DFT results

SrMnCl4 (I41/a) | PBE0 | bandgap calculated with the PBE0 hybrid functional 6.72 eV
orthorhombic barium thiosilicate (Ba2SiS4) (No. 62) | PBE0 | bandgap calculated with the PBE0 hybrid functional 4.79 eV
triclinic LiAl(PO4)F (No. 2) | PBE0 | bandgap calculated with the PBE0 hybrid functional 8.92 eV
orthorhombic copper hydroxyfluoride (Cu(OH)F) (No. 33) | PBE0 | bandgap calculated with the PBE0 hybrid functional 4.47 eV